Computed values

Calculations on KLaHg2Cl8 (P-1) with r²SCAN+rVV10 yield a quadrupole coupling size (La) of 61.9 MHz and a highest NQR line (La) of 13.2 MHz.
Calculations on Li3Pb2Br7 (Cmc2_1) with r²SCAN+rVV10 yield a field gradient Vzz (Pb) of -5.54 ×10²¹ V/m² and a field gradient's asymmetry (Pb) of 0.91.
With r²SCAN+rVV10, we obtain for NiPtTe2 (R3m) an interband ε2 (0.5 eV) of 32, an interband ε2 (0.75 eV) of 37, an interband ε2 (1 eV) of 32, an interband ε2 (1.25 eV) of 27, an interband ε2 (1.5 eV) of 28 and an interband ε2 (2 eV) of 16.
Calculations on Pm2ScRhO6 (P21/c) with HSE06 (remark: 4f levels left out) yield a computed least direct gap of 3.68 eV.